Zr4C2PSe [P-6m2]; r2SCAN; elastic stiffness coefficient c33 336.4 GPa; elastic stiffness coefficient c44 137.7 GPa; Voigt-Reuss-Hill Poisson ratio ν_VRH 0.214; longitudinal acoustic velocity (polycrystalline average) 7.152 km s⁻¹; vt (polycrystal) 4.312 km s⁻¹; θD^el 561.4 K